First-principles data

Conduction-band electrons in monoclinic GaTaO4 (C2/m) was studied in r²SCAN with spin–orbit coupling, where its Seebeck coefficient α for a doping density of 1e+18/cm³ at 900 K equals -783 μV/K, its Seebeck coefficient α for a doping density of 1e+19/cm³ at 900 K equals -584 μV/K, its Seebeck coefficient α for a doping density of 1e+20/cm³ at 900 K equals -386 μV/K and its Seebeck coefficient α for a doping density of 1e+21/cm³ at 900 K equals -190 μV/K.
Conduction-band electrons in tetragonal BeCdSn2P4 (I-4) was studied in r²SCAN with spin–orbit coupling, where its Seebeck coefficient α for a doping density of 1e+18/cm³ at 900 K equals -604 μV/K, its Seebeck coefficient α for a doping density of 1e+19/cm³ at 900 K equals -413 μV/K, its Seebeck coefficient α for a doping density of 1e+20/cm³ at 900 K equals -236 μV/K and its Seebeck coefficient α for a doping density of 1e+21/cm³ at 900 K equals -132 μV/K.
Within HSE06 with spin–orbit coupling, hole transport in monoclinic La2Si2O7 (C2/m) is found to have a Seebeck coefficient α for a doping density of 1e+18/cm³ at 900 K of 833 μV/K, a Seebeck coefficient α for a doping density of 1e+19/cm³ at 900 K of 635 μV/K, a Seebeck coefficient α for a doping density of 1e+20/cm³ at 900 K of 437 μV/K and a Seebeck coefficient α for a doping density of 1e+21/cm³ at 900 K of 243 μV/K.
Hole transport in monoclinic AgGeSiP3 (Cm) was studied in r²SCAN with spin–orbit coupling (remark: The undoped crystal's own electrons and holes change the coefficient by 10 μV/K or more up to 10²⁰ per cm³ at 300 K, up to 10²⁰ at 600 K and up to 10²⁰ at 900 K, and the second set's often at heavier doping and lower temperature too. Those values, of which some even have their sign reversed, hang on the overlap, and on giving electrons and holes the same relaxation time. r2SCAN can close a real gap. HSE06 gives these bands a gap of 0.31 eV), where its Seebeck coefficient α for a doping density of 1e+18/cm³ at 900 K equals -60 μV/K, its Seebeck coefficient α for a doping density of 1e+19/cm³ at 900 K equals -55 μV/K, its Seebeck coefficient α for a doping density of 1e+20/cm³ at 900 K equals -4 μV/K and its Seebeck coefficient α for a doping density of 1e+21/cm³ at 900 K equals 67 μV/K.
Within HSE06 with spin–orbit coupling, hole transport in hexagonal Na3P is found to have a Seebeck coefficient α for a doping density of 1e+18/cm³ at 900 K of 702 μV/K, a Seebeck coefficient α for a doping density of 1e+19/cm³ at 900 K of 617 μV/K, a Seebeck coefficient α for a doping density of 1e+20/cm³ at 900 K of 421 μV/K and a Seebeck coefficient α for a doping density of 1e+21/cm³ at 900 K of 228 μV/K.
Within r²SCAN with spin–orbit coupling, conduction-band electrons in cubic NbPtGa (F-43m) (remark: The undoped crystal's own electrons and holes change the coefficient by 10 μV/K or more up to 10¹⁸ per cm³ at 600 K and up to 10¹⁹ at 900 K, and the second set's often at heavier doping and lower temperature too. Those values hang on the gap, and on giving electrons and holes the same relaxation time. HSE06 gives these bands a gap of 0.92 eV) is found to have a Seebeck coefficient α for a doping density of 1e+18/cm³ at 900 K of -135 μV/K, a Seebeck coefficient α for a doping density of 1e+19/cm³ at 900 K of -336 μV/K, a Seebeck coefficient α for a doping density of 1e+20/cm³ at 900 K of -198 μV/K and a Seebeck coefficient α for a doping density of 1e+21/cm³ at 900 K of -84 μV/K.
Conduction-band electrons in orthorhombic Ba2Cu2O5 (Pna2_1) was studied in r²SCAN with spin–orbit coupling (remark: The undoped crystal's own electrons and holes change the coefficient by 10 μV/K or more up to 10¹⁸ per cm³ at 900 K, and the second set's often at heavier doping and lower temperature too. Those values hang on the gap, and on giving electrons and holes the same relaxation time. r2SCAN usually makes a gap too narrow. HSE06 gives these bands a gap of 2.54 eV; The electrons are so heavy that they may hop rather than move in bands, which the calculation assumes), where its Seebeck coefficient α for a doping density of 1e+18/cm³ at 900 K equals -636 μV/K, its Seebeck coefficient α for a doping density of 1e+19/cm³ at 900 K equals -624 μV/K, its Seebeck coefficient α for a doping density of 1e+20/cm³ at 900 K equals -430 μV/K and its Seebeck coefficient α for a doping density of 1e+21/cm³ at 900 K equals -232 μV/K.
Hole transport in orthorhombic DyMoB4 (Pbam) was studied in r²SCAN with spin–orbit coupling (remark: The undoped crystal's own electrons and holes change the coefficient by 10 μV/K or more up to 10¹⁸ per cm³ at 300 K, up to 10¹⁹ at 600 K and up to 10²⁰ at 900 K, and the second set's often at heavier doping and lower temperature too. Those values, of which some even have their sign reversed, hang on the gap, and on giving electrons and holes the same relaxation time. r2SCAN usually makes a gap too narrow. In the DFT code and without spin-orbit coupling, HSE06 gives these bands a gap of 0.49 eV), where its Seebeck coefficient α for a doping density of 1e+18/cm³ at 900 K equals -10 μV/K, its Seebeck coefficient α for a doping density of 1e+19/cm³ at 900 K equals 12 μV/K, its Seebeck coefficient α for a doping density of 1e+20/cm³ at 900 K equals 156 μV/K and its Seebeck coefficient α for a doping density of 1e+21/cm³ at 900 K equals 116 μV/K.
Hole transport in rhombohedral Sb2Se3 was studied in r²SCAN with spin–orbit coupling (remark: The undoped crystal's own electrons and holes change the coefficient by 10 μV/K or more up to 10¹⁸ per cm³ at 300 K, up to 10¹⁹ at 600 K and up to 10²⁰ at 900 K, and the second set's often at heavier doping and lower temperature too. Those values hang on the gap, and on giving electrons and holes the same relaxation time. r2SCAN usually makes a gap too narrow. HSE06 gives these bands a gap of 0.19 eV), where its Seebeck coefficient α for a doping density of 1e+18/cm³ at 900 K equals 33 μV/K, its Seebeck coefficient α for a doping density of 1e+19/cm³ at 900 K equals 133 μV/K, its Seebeck coefficient α for a doping density of 1e+20/cm³ at 900 K equals 253 μV/K and its Seebeck coefficient α for a doping density of 1e+21/cm³ at 900 K equals 110 μV/K.
Within HSE06 with spin–orbit coupling, conduction-band electrons in monoclinic GeSi2S6 (C2/c) is found to have a Seebeck coefficient α for a doping density of 1e+18/cm³ at 900 K of -670 μV/K, a Seebeck coefficient α for a doping density of 1e+19/cm³ at 900 K of -472 μV/K, a Seebeck coefficient α for a doping density of 1e+20/cm³ at 900 K of -283 μV/K and a Seebeck coefficient α for a doping density of 1e+21/cm³ at 900 K of -114 μV/K.
Within HSE06 with spin–orbit coupling, holes in Li2P2S6 (C2/m) is found to have a Seebeck coefficient α for a doping density of 1e+18/cm³ at 900 K of 759 μV/K, a Seebeck coefficient α for a doping density of 1e+19/cm³ at 900 K of 561 μV/K, a Seebeck coefficient α for a doping density of 1e+20/cm³ at 900 K of 365 μV/K and a Seebeck coefficient α for a doping density of 1e+21/cm³ at 900 K of 180 μV/K.
Within HSE06 with spin–orbit coupling, conduction-band electrons in monoclinic PdSnSe4 (C2/m) is found to have a Seebeck coefficient α for a doping density of 1e+18/cm³ at 900 K of 14 μV/K, a Seebeck coefficient α for a doping density of 1e+19/cm³ at 900 K of -83 μV/K, a Seebeck coefficient α for a doping density of 1e+20/cm³ at 900 K of -313 μV/K and a Seebeck coefficient α for a doping density of 1e+21/cm³ at 900 K of -165 μV/K.
Within HSE06 with spin–orbit coupling, hole transport in tetragonal ThGeO4 (I4_1/a) is found to have a Seebeck coefficient α for a doping density of 1e+18/cm³ at 900 K of 867 μV/K, a Seebeck coefficient α for a doping density of 1e+19/cm³ at 900 K of 669 μV/K, a Seebeck coefficient α for a doping density of 1e+20/cm³ at 900 K of 470 μV/K and a Seebeck coefficient α for a doping density of 1e+21/cm³ at 900 K of 273 μV/K.
Within HSE06 with spin–orbit coupling, holes in In2TeS2 (I41md) is found to have a Seebeck coefficient α for a doping density of 1e+18/cm³ at 900 K of 776 μV/K, a Seebeck coefficient α for a doping density of 1e+19/cm³ at 900 K of 577 μV/K, a Seebeck coefficient α for a doping density of 1e+20/cm³ at 900 K of 380 μV/K and a Seebeck coefficient α for a doping density of 1e+21/cm³ at 900 K of 188 μV/K.
Conduction-band electrons in orthorhombic ZnP2 (Pna2_1) was studied in r²SCAN with spin–orbit coupling, where its Seebeck coefficient α for a doping density of 1e+18/cm³ at 900 K equals -677 μV/K, its Seebeck coefficient α for a doping density of 1e+19/cm³ at 900 K equals -479 μV/K, its Seebeck coefficient α for a doping density of 1e+20/cm³ at 900 K equals -285 μV/K and its Seebeck coefficient α for a doping density of 1e+21/cm³ at 900 K equals -110 μV/K.
Hole transport in trigonal AgMgAlF6 (P-31c) was studied in r²SCAN with spin–orbit coupling (remark: The holes are so heavy that they may hop rather than move in bands, which the calculation assumes), where its Seebeck coefficient α for a doping density of 1e+18/cm³ at 900 K equals 877 μV/K, its Seebeck coefficient α for a doping density of 1e+19/cm³ at 900 K equals 678 μV/K, its Seebeck coefficient α for a doping density of 1e+20/cm³ at 900 K equals 480 μV/K and its Seebeck coefficient α for a doping density of 1e+21/cm³ at 900 K equals 280 μV/K.
Within r²SCAN with spin–orbit coupling, holes in Sr3Se2S (P-3m1) is found to have a Seebeck coefficient α for a doping density of 1e+18/cm³ at 900 K of 666 μV/K, a Seebeck coefficient α for a doping density of 1e+19/cm³ at 900 K of 468 μV/K, a Seebeck coefficient α for a doping density of 1e+20/cm³ at 900 K of 276 μV/K and a Seebeck coefficient α for a doping density of 1e+21/cm³ at 900 K of 118 μV/K.
Electrons in Si2TeSe3 (Cm) was studied in r²SCAN with spin–orbit coupling, where its Seebeck coefficient α for a doping density of 1e+18/cm³ at 900 K equals -594 μV/K, its Seebeck coefficient α for a doping density of 1e+19/cm³ at 900 K equals -397 μV/K, its Seebeck coefficient α for a doping density of 1e+20/cm³ at 900 K equals -210 μV/K and its Seebeck coefficient α for a doping density of 1e+21/cm³ at 900 K equals -89 μV/K.
Within HSE06 with spin–orbit coupling, conduction-band electrons in rhombohedral Bi2GeS4 (R-3m) is found to have a Seebeck coefficient α for a doping density of 1e+18/cm³ at 900 K of -189 μV/K, a Seebeck coefficient α for a doping density of 1e+19/cm³ at 900 K of -313 μV/K and a Seebeck coefficient α for a doping density of 1e+20/cm³ at 900 K of -152 μV/K.
Conduction-band electrons in trigonal YCu2ScO4 (P-3m1) was studied in r²SCAN with spin–orbit coupling, where its Seebeck coefficient α for a doping density of 1e+18/cm³ at 900 K equals -746 μV/K, its Seebeck coefficient α for a doping density of 1e+19/cm³ at 900 K equals -548 μV/K, its Seebeck coefficient α for a doping density of 1e+20/cm³ at 900 K equals -351 μV/K and its Seebeck coefficient α for a doping density of 1e+21/cm³ at 900 K equals -164 μV/K.
Electrons in Ba2V2O7 (P-1) was studied in HSE06 with spin–orbit coupling (remark: The electrons are so heavy that they may hop rather than move in bands, which the calculation assumes), where its Seebeck coefficient α for a doping density of 1e+18/cm³ at 900 K equals -824 μV/K, its Seebeck coefficient α for a doping density of 1e+19/cm³ at 900 K equals -626 μV/K, its Seebeck coefficient α for a doping density of 1e+20/cm³ at 900 K equals -427 μV/K and its Seebeck coefficient α for a doping density of 1e+21/cm³ at 900 K equals -228 μV/K.
Within HSE06 with spin–orbit coupling, conduction-band electrons in orthorhombic Cs7Au5O2 (Immm) is found to have a Seebeck coefficient α for a doping density of 1e+18/cm³ at 900 K of -617 μV/K, a Seebeck coefficient α for a doping density of 1e+19/cm³ at 900 K of -420 μV/K, a Seebeck coefficient α for a doping density of 1e+20/cm³ at 900 K of -230 μV/K and a Seebeck coefficient α for a doping density of 1e+21/cm³ at 900 K of -77 μV/K.
Within r²SCAN with spin–orbit coupling, conduction-band electrons in orthorhombic Ba6Mg7H26 (Immm) is found to have a Seebeck coefficient α for a doping density of 1e+18/cm³ at 900 K of -666 μV/K, a Seebeck coefficient α for a doping density of 1e+19/cm³ at 900 K of -468 μV/K, a Seebeck coefficient α for a doping density of 1e+20/cm³ at 900 K of -270 μV/K and a Seebeck coefficient α for a doping density of 1e+21/cm³ at 900 K of -82 μV/K.
Holes in BaBPO5 (P3121) was studied in HSE06 with spin–orbit coupling, where its Seebeck coefficient α for a doping density of 1e+18/cm³ at 900 K equals 727 μV/K, its Seebeck coefficient α for a doping density of 1e+19/cm³ at 900 K equals 529 μV/K, its Seebeck coefficient α for a doping density of 1e+20/cm³ at 900 K equals 330 μV/K and its Seebeck coefficient α for a doping density of 1e+21/cm³ at 900 K equals 130 μV/K.
Hole transport in monoclinic ZnPSeS2 (C2/m) was studied in r²SCAN with spin–orbit coupling, where its Seebeck coefficient α for a doping density of 1e+18/cm³ at 900 K equals 708 μV/K, its Seebeck coefficient α for a doping density of 1e+19/cm³ at 900 K equals 510 μV/K, its Seebeck coefficient α for a doping density of 1e+20/cm³ at 900 K equals 313 μV/K and its Seebeck coefficient α for a doping density of 1e+21/cm³ at 900 K equals 130 μV/K.
Within r²SCAN with spin–orbit coupling, hole transport in triclinic Cs2PSe5 (P-1) is found to have a Seebeck coefficient α for a doping density of 1e+18/cm³ at 900 K of 739 μV/K, a Seebeck coefficient α for a doping density of 1e+19/cm³ at 900 K of 542 μV/K, a Seebeck coefficient α for a doping density of 1e+20/cm³ at 900 K of 344 μV/K and a Seebeck coefficient α for a doping density of 1e+21/cm³ at 900 K of 152 μV/K.
Within HSE06 with spin–orbit coupling, conduction-band electrons in monoclinic ScSe2 (C2/m) is found to have a Seebeck coefficient α for a doping density of 1e+18/cm³ at 900 K of -486 μV/K, a Seebeck coefficient α for a doping density of 1e+19/cm³ at 900 K of -424 μV/K, a Seebeck coefficient α for a doping density of 1e+20/cm³ at 900 K of -235 μV/K and a Seebeck coefficient α for a doping density of 1e+21/cm³ at 900 K of -80 μV/K.
Within r²SCAN with spin–orbit coupling, conduction-band electrons in NiAs-type MgTe (P6_3/mmc) is found to have a Seebeck coefficient α for a doping density of 1e+18/cm³ at 900 K of -540 μV/K, a Seebeck coefficient α for a doping density of 1e+19/cm³ at 900 K of -345 μV/K and a Seebeck coefficient α for a doping density of 1e+20/cm³ at 900 K of -161 μV/K.
Electrons in Rb2Cr2O7 (C2/c) was studied in r²SCAN with spin–orbit coupling (remark: The electrons are so heavy that they may hop rather than move in bands, which the calculation assumes), where its Seebeck coefficient α for a doping density of 1e+18/cm³ at 900 K equals -859 μV/K, its Seebeck coefficient α for a doping density of 1e+19/cm³ at 900 K equals -660 μV/K, its Seebeck coefficient α for a doping density of 1e+20/cm³ at 900 K equals -462 μV/K and its Seebeck coefficient α for a doping density of 1e+21/cm³ at 900 K equals -262 μV/K.
Within r²SCAN with spin–orbit coupling, hole transport in orthorhombic PrAsS (Pnma) (remark: The undoped crystal's own electrons and holes change the coefficient by 10 μV/K or more up to 10¹⁸ per cm³ at 300 K, up to 10¹⁹ at 600 K and up to 10²⁰ at 900 K, and the second set's often at heavier doping and lower temperature too. Those values, of which some even have their sign reversed, hang on the gap, and on giving electrons and holes the same relaxation time. r2SCAN usually makes a gap too narrow. In the DFT code and without spin-orbit coupling, HSE06 gives these bands a gap of 0.05 eV) is found to have a Seebeck coefficient α for a doping density of 1e+18/cm³ at 900 K of -62 μV/K, a Seebeck coefficient α for a doping density of 1e+19/cm³ at 900 K of -31 μV/K, a Seebeck coefficient α for a doping density of 1e+20/cm³ at 900 K of 90 μV/K and a Seebeck coefficient α for a doping density of 1e+21/cm³ at 900 K of 73 μV/K.
Within HSE, holes in Li3DySb2 (P-3m1) is found to have a Seebeck coefficient α for a doping density of 1e+18/cm³ at 900 K of -7 μV/K, a Seebeck coefficient α for a doping density of 1e+19/cm³ at 900 K of 30 μV/K and a Seebeck coefficient α for a doping density of 1e+20/cm³ at 900 K of 123 μV/K.
Hole transport in tetragonal CuGa2AsSe2 (I-4m2) was studied in HSE06 with spin–orbit coupling, where its Seebeck coefficient α for a doping density of 1e+18/cm³ at 900 K equals 578 μV/K, its Seebeck coefficient α for a doping density of 1e+19/cm³ at 900 K equals 470 μV/K, its Seebeck coefficient α for a doping density of 1e+20/cm³ at 900 K equals 282 μV/K and its Seebeck coefficient α for a doping density of 1e+21/cm³ at 900 K equals 126 μV/K.